At the r²SCANh level, In2TaVO8 (space group Amm2) (remark: doubtful: it includes the strain energy of another functional's geometry) shows an energy of mixing from InVO4 and InTaO4 in the Cmcm structure of 9.199 meV/atom.